Calculated properties

formula  space group  case  method  conduction band minimum below the vacuum level [eV]
ordered Mg0.75Zn0.25Se(100) slab  #215  terminated by a half-occupied layer of Mg over 2 Se, from the bulk band edges  r²SCAN+rVV10  3.26
vacancy-ordered double perovskite Br6Rb2Ti(110) slab  -  terminated by 2 Br over Rb2TiBr2, from the bulk band edges  hybrid DFT (HSE06)  4.56
ZnGaON  Pca21  (110) surface, ending in GaN over GaN, from the bulk band edges  DFT (r2SCAN)  4.47
CsReO4  Pnma  (001) surface, ending in 2 O over Cs, from the bulk band edges  hybrid DFT (HSE06)  2.18
SrNi2F6  P-31m  (10-10) surface, ending in Ni over 2 F, from the bulk band edges  r²SCAN+U  2.48
marcasite P2Ru(110) slab  -  terminated by P over P and 2 Ru, from the bulk band edges  DFT (r2SCAN)  5.05
AuCsTe(012) slab  #51  terminated by Te over Cs, from the bulk band edges  r²SCAN+rVV10  2.99
Mg4Te3Se  P-4m2  (001) surface, ending in half a plane of Mg over Te, Mg, Te, Mg and Te, from the bulk band edges  hybrid DFT (HSE06)  4.43
stannite-type CoCu2S4Sn(001) slab  -  terminated by a half-occupied layer of Cu over 2 S, from the bulk band edges  hybrid DFT (HSE06)  4.05
CaAl2Si2-type BaMg2As2  P-3m1  (10-11) surface, ending in Mg over As, from the bulk band edges  hybrid DFT (HSE06)  2.24
Mg2CdZn2Te5  I-4m2  (100) surface, ending in Mg2CdZn2Te5 over Mg2CdZn2Te5, from the bulk band edges  r²SCAN+rVV10  3.73
NiO6RuSr(021) slab  #5  terminated by O over 2 O, from the bulk band edges  r²SCAN+U  6.34